Simulation summary

With r2SCAN meta-GGA, we obtain for Ni₅Sc (No. 191) a Sc 3d partial density of states at the Fermi level per eV per Sc atom of 0.27 and a Ni 3d partial density of states at the Fermi level per eV per Ni atom of 0.68.

Calculations on Se₄Ti₃ (No. 176) with r2SCAN meta-GGA yield a Ti 3d partial density of states at the Fermi level per eV per Ti atom of 0.79 and a Se 4p partial density of states at the Fermi level per eV per Se atom of 0.052.

Calculations on As₃N₄U₄ (No. 38) with r2SCAN meta-GGA yield a U 6d partial density of states at the Fermi level per eV per U atom of 0.080, a U 5f partial density of states at the Fermi level per eV per U atom of 1.20, an As 4s partial density of states at the Fermi level per eV per As atom of 0.019, an As 4p partial density of states at the Fermi level per eV per As atom of 0.12 and a N 2p partial density of states at the Fermi level per eV per N atom of 0.017.

With r2SCAN meta-GGA, we obtain for CuMnNaSSe₂ (No. 63) a Cu 3d partial density of states at the Fermi level per eV per Cu atom of 0.36, a Mn 3d partial density of states at the Fermi level per eV per Mn atom of 0.21, a Se 4p partial density of states at the Fermi level per eV per Se atom of 0.36 and a S 3p partial density of states at the Fermi level per eV per S atom of 0.49.